DFT results

PBE+D3(BJ) predicts that Bi on the Se site in MoNbS$_2$Se$_2$ (P-6m2, hexagonal) (1-in-8 replacement) has a density of states within about 0.4 eV of the Fermi level of 0.304 states/eV per atom.
SevenNet-l3i5+D3(BJ) (machine-learned potential) gives AsSbSTe$_2$ (C2/m, monoclinic) a bulk modulus of 35 GPa.